Calculations on platinum diffusion via vacancies in tantalum disilicide (TaSi2) [P6_222] (substituting for Si, as a complex with a vacant Si site) with RPBE on r2SCAN geometries (remark: not checked against measurements) yield a solute–vacancy binding enthalpy at 0 K (positive when the pair is bound) of -0.03 eV. Calculations on the lutetium palladium germanide LuPd2Ge [Pnma] (crystal structure from r²SCAN, lattice constants ordered c < b < a) with LAK + Boltzmann transport with a constant relaxation time (remark: the same calculation in r2SCAN missed its lab check on Hall coefficients for a constant mean free path) yield a low-field ordinary Hall constant at 295 K for a field applied along the a direction (positive if hole-like) of -12.2 ×10⁻¹⁰ m³/C, an ordinary low-field Hall coefficient RH for B ∥ b at 295 K (negative for electrons) of -3.76 ×10⁻¹⁰ m³/C, a 295 K low-field ordinary Hall coefficient (B along c, electrons negative, holes positive) of -7.97 ×10⁻¹⁰ m³/C and an orientationally averaged weak-field ordinary Hall coefficient at 295 K of -7.98 ×10⁻¹⁰ m³/C. With LAK, we obtain for the strontium zinc germanide SrZn2Ge2 [I4/mmm] (DFT-r2SCAN optimised crystal structure) an average carrier speed at the Fermi level of 8.25 ×10⁵ m/s. Calculations on gaseous SnBr3 (name: tin tribromide) with PBE0-D3(BJ)//ωB97X-D3(BJ) (remark: not checked against measurements) yield an ionization energy without geometry relaxation of 9.02 eV, an adiabatic ionization energy of 8.26 eV, a vertical electron affinity (VEA) of 3.22 eV, an electron affinity (adiabatic) of 3.91 eV and a vertical detachment energy (VDE) of the anion of 4.26 eV. With r²SCAN, we obtain for a Ga atom (bonded to 4 O; to 5 O without the defect; 3.05 Å from the defect) at an O vacancy (charge +2; the missing O was bonded to 2 In and 1 Zn; nearest metals In at 2.1 Å, In at 2.4 Å, Zn at 2.7 Å, Ga at 3.1 Å and Zn at 3.4 Å) in amorphous InGaZnO_x (In/Ga/Zn molar ratio 2/1/2) (remark: not checked against measurements; a learned potential made the glass; without the cell's charged background, about 0.2 eV higher per unit of positive charge; with the core hole its sign may differ) a Ga 1s BE shift (initial state only) vs. mean Ga BE of the defect-free film of 0.30 eV and an initial-state Ga 1s core-level binding energy shift relative to the same atom in the defect-free structure of 0.34 eV. With PBEsol, we obtain for molybdenum disilicide (MoSi2) [I4/mmm] (C11b structure, (010)[100] shear, all other stress components relaxed) (remark: the same calculation in r2SCAN missed its lab check; in r2SCAN an instability sets in before the peak) a τ_ideal (true shear stress, first peak) of 35.3 GPa. With r2SCAN+rVV10, we obtain for a slab model of the monoclinic HfO2 (110) surface (P21/c, free-standing, 7 cation layers) (clean surface) (remark: not checked against measurements) a surface stress σs parallel to the 5.25 Å side of the cell (+ tensile, − compressive) of -0.57 N/m, a surface stress σs perpendicular to the 5.25 Å cell vector (negative if compressive) of 4.49 N/m and a shear surface stress along the 5.25 Å cell edge (absolute value) of 0.03 N/m. With HSE06, we obtain for interstitial H in zinc-blende CdS [F-43m] a highest stable charge q of 1 e and a lowest thermodynamically stable charge state of 0.00 e. Calculations on w-ZnO:Ca with Ca at 33.3% of cation sites (fully relaxed, single Zn32Ca16O48 SQS) with r2SCAN+rVV10 yield a V/N_cation of 26.37 Å3, a c/a of 1.514 and a mean wurtzite u value of 0.4010. Calculations on the gas-phase reaction Ga(SiMe3)Cl2 → GaCl2 + SiMe3 with a collision-limit estimate on r2SCAN-D4//PBE0-D3(BJ) (remark: not checked against measurements) yield a log10 of the upper limit to the high-pressure-limit rate constant (s⁻¹) at 200 °C of -13.3, a log10 of the upper limit to the high-pressure-limit rate constant (s⁻¹) at 300 °C of -7.8 and a log10 of the upper limit to the high-pressure-limit rate constant (s⁻¹) at 400 °C of -3.9. With r2SCAN on HSE06 geometries, we obtain for a vacancy of O next to a vacancy of Ti in rutile TiO2 [P42/mnm] (charge -1, spin 1/2, about C1 symmetry, nucleus: O with 3 Ti at 1.95 to 1.98 Å, 2.45 Å from the atom with the most spin) (remark: this charge is never the stable one; in a test radical the isotropic part was over 25% off the all-electron value) an isotropic ¹⁷O HFCC of -28.9 MHz and an anisotropic part b of the ¹⁷O hyperfine interaction (A∥ = a_iso + 2b) of -21.4 MHz. With r2SCAN+rVV10, we obtain for an adatom of Se on free-standing monolayer 1T-HfSe2 (remark: the carrier is lower when delocalised; one charge is never the lowest in HSE06 (negative U); such values missed their lab check) an ε(1+/2+) − Ev of -0.46 eV, an Ec − ε(1+/2+) of 1.41 eV, a vacuum-referenced (+2/+1) charge transition level of -6.35 eV, an ε(0/1+) − Ev of -0.52 eV, a donor ionization energy (0/1+) of 1.47 eV and a vacuum-referenced (+1/0) charge transition level of -6.42 eV.